DFT results

Q: What does r²SCAN give for migration of the gold interstitial in CuAu-I ordered GaInAs2 (an ordered alloy, path: the lowest for long-range travel within one plane, charge +1) (remark: not checked against measurements)?
A: The migration barrier E_m is 0.49 eV.

Task: estimate the r²SCAN result for Si surface vacancy on MoSi2(101) (C11b, Si-terminated) (most stable bulk-truncated termination) (remark: this method missed its lab check on pure metals' adatoms; this ideal face wouldn't be stable in equilibrium).
Answer: energy barrier to migration parallel to [010] 1.05 eV and barrier height for migration crosswise to [010] 1.47 eV